Simulation summary

At the optB88-vdW//rev-vdW-DF2 level, CF$_3$CHO adsorbed on the Ru(0001) surface (remark: the same calculation in rev-vdW-DF2 missed its lab check on binding energies) shows a harmonic free energy of adsorption at 10 Pa (200 °C) of -0.21 eV, a harmonic free energy of adsorption at 10 Pa (300 °C) of 0.08 eV and a harmonic free energy of adsorption at 10 Pa (400 °C) of 0.36 eV.
At the RPBE//r2SCAN+rVV10 level, the reaction Ni* + 2 Cl* → Ni vacancy + NiCl2(g) at a top Ni atom (originally bonded to 5 Cl) on NiCl$_2$(10$\bar{1}$4) facet (1.44 nm² cell) (remark: not checked against measurements) shows a desorption energy of the etch product of 1.39 eV.
According to ωB97M(2)//ωB97M-V, the gas-phase reaction In(acac)3 + NH3 → In(NH2)(acac)2 + Hacac (acac: acetylacetonato) (remark: not checked against measurements; the saddle lies below the separated products; the barrier from the reactants' complex may be much higher) has an activation enthalpy at 298 K (one step, from separated reactants) of 86.3 kJ/mol.
At the detailed balance with unit sticking on optB88-vdW//rev-vdW-DF2 level, C$_2$H$_2$ adsorbed on the Si-terminated Mo$_5$Si$_3$(110) surface (remark: the same calculation in rev-vdW-DF2 missed its lab check on binding energies) shows a log10 of the desorption rate constant in s⁻¹ (200 °C) of -10.1, a log10 of the desorption rate constant in s⁻¹ (300 °C) of -5.4 and a log10 of the desorption rate constant in s⁻¹ (400 °C) of -2.0.
At the ωB97M-V//ωB97X-D3(BJ) level, the gas-phase dissociative electron attachment e⁻ + Sc(SiH3)Cl2 → ScCl2⁻ + SiH3 (remark: not checked against measurements) shows a thermochemical threshold energy at 0 K of 0.79 eV.
According to r2SCAN+rVV10, the reaction Hf(acac)* + 3 F* → HfF3(acac)(g) at the added Hf atom (originally bonded to 6 F) on HfF$_4$(100) slab with one more HfF$_4$ unit (1.52 nm² cell) (remark: not checked against measurements) has a desorption energy of the etch product of 2.85 eV.
According to r2SCAN+rVV10, a Si atom (in a molecule with no bond to the surface; bonded to N and 3 C) of intact adsorbed SiMe3(NMe2) on amorphous InGaZnO4 with 6.9 OH per nm² (coverage 0.86 per nm²) (remark: one small patch, and a learned potential made the glass; the surface is metastable, as it has a lower form) has a bond length Si-N of 1.78 Å, a shortest bond length Si-C of 1.86 Å, a longest bond length Si-C of 1.88 Å and a height above the adsorbate-free surface's top heavy atom of 1.1 Å.
At the RPBE//rev-vdW-DF2 level, BH3 adsorbed on Ir(111) precovered with 7.8 F per nm² (1.03 nm² cell) (remark: the same calculation in rev-vdW-DF2 missed its lab check on clean surfaces) shows an adsorption energy (negative if bound) of -2.19 eV and a change in adsorption energy from the clean surface (positive if weaker) of -0.04 eV.
At the HISS level, O interstitial in amorphous In-Zn-O (In:Zn = 1:2) (at a site where it rests at charge 0 as a peroxide ion, with O bonded to In at 2.18 Å, In at 2.23 Å, In at 2.32 Å, and O bonded to Zn at 2.02 Å, Zn at 2.05 Å, Zn at 2.27 Å, Fermi level at the conduction band minimum, against ½O2) (remark: a learned potential made the glass; not checked against measurements, and a related check on crystals missed; a single hole may be bound too weakly; one site in one model; includes a lasting rearrangement of the glass; a lower form of another sort isn't counted) shows a formation energy (charge -1) of 0.36 eV.
According to HSE06, the carbon interstitial in α-Al$_2$O$_3$ in R$\bar{3}$c (net spin 1 μB at charge -1 and 0 μB at charge -2) has a transition level above valence band (-1/-2) of 5.43 eV and a transition level below conduction band (-1/-2) of 2.68 eV.
According to B2GP-PLYP-D3(BJ)//ωB97X-D3(BJ), the gas-phase ion-pair formation e⁻ + dmbd → CH3CCH2⁺ + CH3CCH2⁻ + e⁻ (parent molecule: 2,3-dimethyl-1,3-butadiene) (remark: not checked against measurements) has a thermochemical threshold energy at 0 K of 11.49 eV.
According to rev-vdW-DF2, (110)-oriented CoAl with Al(N(CH$_3$)$_2$)2Cl adsorbed on its Al/Co-terminated surface (remark: this method missed its lab check) has an adsorption energy (negative if bound) of -2.62 eV and a formation energy (against Al(s), CH4(g), NH3(g), HCl(g) and H2(g)) of -0.43 eV.
According to harmonic transition-state theory on r2SCAN+rVV10//rev-vdW-DF2, the reaction SiN(CH3)2* → N(CH3)2* + Si* on W(110) (remark: the same calculation in rev-vdW-DF2 missed its lab check on barriers) has a log10 of the forward rate constant in s⁻¹ (200 °C) of 6.3, a log10 of the forward rate constant in s⁻¹ (300 °C) of 7.3, a log10 of the forward rate constant in s⁻¹ (400 °C) of 8.0 and a log10 of the backward rate constant in s⁻¹ (300 °C, per site at unit coverages) of 4.9.
According to PBE0-D3(BJ)//ωB97X-D3(BJ), the gas-phase oxidative insertion of Rh(acac) into SiH$_2$Cl$_2$ to give RhH(SiHCl$_2$)(acac) (acac: acetylacetonate) (remark: the same calculation in ωB97M-V missed its lab check on transition metals' reaction enthalpies; a ground state's spin is unsure; the bond is only partly broken in the product) has a reaction enthalpy at 298 K of -214.9 kJ/mol.
According to optB88-vdW//rev-vdW-DF2, SiH$_3$OC(CH$_3$)(CHC(CH$_3$)(O))_ad → acac_ad + SiH$_3$_ad on NiSi$_2$(111) (Si termination) (acac: acetylacetonate) (remark: the same calculation in rev-vdW-DF2 missed its lab check) has an energy of the transition state relative to the gas-phase reactant of -0.97 eV.
According to r2SCAN+rVV10, single Ti atom on suspended 1H-MoS$_2$ monolayer with a nearest opposite-face pair of S vacancies at 4% biaxial tension (at the transition state for passing through) has a deformation energy of the sheet of 2.14 eV.
According to RPBE on rescaled rev-vdW-DF2 geometries, substitutional Zn on one Si site 1.9 Å below the Si-terminated NbSi$_2$(10$\bar{1}$2) surface (remark: the same calculation in rev-vdW-DF2 missed its lab check on pure metals) has a substitution energy (Zn taken from solid Zn, Si returned to solid Si) of 1.40 eV and a segregation energy (from the like site 4.1 Å deep, negative if this site is favored) of 0.24 eV.
At the RPBE//rev-vdW-DF2 level, Rh(CH2CHCH2)(CO) adsorbed on Rh(211) (remark: the same calculation in rev-vdW-DF2 missed its lab check) shows a formation energy (against Rh(s), CH4(g), H2O(g) and H2(g)) of 3.97 eV.
According to a collision-limit estimate on PBE0-D3(BJ), the gas-phase reaction HfCl3(OCH2CF3) → HfCl3 + OCH2CF3 (remark: not checked against measurements) has a log10 of an upper bound on the high-pressure rate constant in s⁻¹ (200 °C) of -35.1, a log10 of an upper bound on the high-pressure rate constant in s⁻¹ (300 °C) of -25.6 and a log10 of an upper bound on the high-pressure rate constant in s⁻¹ (400 °C) of -18.9.
At the r2SCAN+rVV10 level, wurtzite-structure AlN containing 8.33 at.% zinc and 8.33 at.% titanium relative to total cations ((0001) film at 0% biaxial strain, one quasi-random Al40Zn4Ti4N48 cell) shows a volume per cation site of 21.26 Å³, a c/a ratio of 1.590, a mean internal parameter u of 0.3836 and a mean in-plane stress (positive if tensile) of 0.0 GPa.
According to harmonic transition-state theory on RPBE//rev-vdW-DF2, the fragmentation of adsorbed SiI$_3$N(CH$_3$)$_2$ into N(CH$_3$)$_2$ and SiI$_3$ adspecies on Si-terminated Mo$_3$Si(110) has a log10 of the backward rate constant in s⁻¹ (300 °C, per site at unit coverages) of -1.0 and a log10 of the reaction probability per collision from the gas (300 °C) of -11.9.
At the HSE06 level, free-standing single layer of 1T-ZrS$_2$ with one adsorbed titanium atom (remark: such sites, shapes and spins missed their lab check) shows a height of the Ti atom above the sheet's outer atomic plane (charge +1) of 0.95 Å, a Bader charge of the Ti atom (charge +1) of 1.37 e, a net spin moment (charge 0) of 2 μB, a distance from the Ti atom to its nearest neighbour, S (charge 0) of 2.33 Å, a height of the Ti atom above the sheet's outer atomic plane (charge 0) of 0.90 Å and a Bader charge of the Ti atom (charge 0) of 1.34 e.
At the PBEsol in Quantum ESPRESSO on r2SCAN+rVV10 geometries level, a shorted capacitor of wurtzite GaN (0001) between Nb-ended NbN(111) electrodes (8 cation planes thick, rock-salt NbN strained to fit the film, single domain) (remark: the same calculation in HSE06 missed its lab check; an interface reacted; a band edge is near the Fermi level in r2SCAN+rVV10, so carriers may spill into the film; in GaN, electron barriers came out too high and hole barriers too low) shows an electron barrier (interface that the polarization points away from) of 0.47 eV, an electron barrier (interface that the polarization points toward) of -0.07 eV, a hole barrier (interface that the polarization points away from) of 1.48 eV and a hole barrier (interface that the polarization points toward) of 2.02 eV.
At the RPBE//r2SCAN+rVV10 level, a full inhibitor layer of butylsilane (bound by SiH3(nBu) → SiC4H11* + ½ H2) on Cu (111), bare (1.48 nm² cell, 6.1 molecules per nm²) (remark: r2SCAN+rVV10 missed its lab check on layers' densities and losses; a denser layer of further products may form) shows a mean reaction energy per molecule of 0.64 eV and a reaction energy of putting back the most weakly held molecule of 1.44 eV.